When EtCOOH adsorbed on bare Ge(100), with buckled dimers (p(2×2)) (intact molecule, surface coverage 0.78 nm^-2) is calculated with r2SCAN+rVV10, the shortest bond from adsorbate O to surface Ge is 2.04 Å, the largest adsorption-induced change in C-O bond length is -0.052 Å and the largest adsorption-induced change in O-H bond length is 0.038 Å.